DFT results

m-HfO2, magnesium substituting for hafnium next to a missing oxygen atom (Mg(Hf)–v(O)), charge +1, spin 1/2, on the O site with 3 Hf at a mean 2.08 Å, about C1 symmetry, nucleus: Hf with 7 O at 2.04 to 2.28 Å, 2.28 Å from the atom with the most spin by HSE06 (remark: this charge is never the stable one; the isotropic part lacks core polarization) → principal ¹⁷⁷Hf hyperfine value (smallest in size) -15.3 MHz, principal ¹⁷⁷Hf hyperfine value (middle in size) -15.6 MHz, principal ¹⁷⁷Hf hyperfine value (largest in size) -16.1 MHz
pristine TiN(100), MoO2Cl2 adsorbed on a full inhibitor layer of benzenethiol (bound by PhSH → C6H5S* + ½ H2; 2.8 per nm²), 1.78 nm² cell by r2SCAN+rVV10 → shortest distance from the molecule's O to the surface's Ti 1.82 Å, shortest distance from the molecule's Mo to an inhibitor's S 2.42 Å, height of the precursor's Mo above the undisturbed layer's top heavy atom -2.7 Å, net Bader charge of the adsorbed molecule -0.91 e
amorphous oxide of Ga and Zn in the atomic ratio 2:1, Ga atom (bonded to 4 O; 3.57 Å from the defect) at an O vacancy (charge 0; the missing O was bonded to 3 Ga; nearest metals Ga at 1.4 Å, Ga at 1.6 Å, Ga at 2.3 Å, Ga at 3.4 Å and Zn at 3.4 Å) by HSE06 on r2SCAN geometries (remark: such values missed their lab check; a learned potential made the glass) → quadrupole coupling C_Q of ⁷¹Ga -10.8 MHz
Cu [Fm-3m], Ir on Cu's site at the 1/2⟨110⟩ 60° dislocation, Burgers vector 1/2⟨110⟩, line along ⟨110⟩, glide plane (111), one defect per 7.6 Å of line by RPBE on PBEsol geometries (remark: the same calculation in r2SCAN missed its lab check) → binding energy to the dislocation (positive if they attract) 0.02 eV
unsupported 2-cation-layer ZrO2 (111) slab cleaved from the monoclinic P21/c phase, with 4 H2O taken up on each face per 49 Å² cell by r2SCAN+rVV10 (remark: not checked against measurements; sensitive to the arrangement of H) → magnitude of the difference between its faces' vacuum levels 0.02 eV, change in ionisation energy from the bare film (from the bulk band edge, mean of both faces) -0.74 eV
ScRuGe [P-62m], r2SCAN structure by LAK → mean Fermi velocity 4.77 ×10⁵ m/s
aqueous [As(C3H3O4)(OH)2], trigonal pyramidal, singlet, ligand bound by 1 carboxyl O, protonated at carboxyl O; ligand, in any protonation state: malonate by ωB97M-V/SMD//B3LYP-D4 with 12 explicit outer waters → total intrinsic atomic orbital charge on the outer waters 0.01 e
SiH4* → SiH3* + H* on Cl-precovered Co/Si-terminated CoSi(100) (8.5 Cl/nm²), 1.17 nm² cell by rev-vdW-DF2 (remark: this method missed its lab check on clean surfaces' barriers; the surface itself rearranges; it binds differently on the clean surface; the clean surface's value is doubtful) → energy of the transition state less that on the clean surface, both relative to the gas 1.62 eV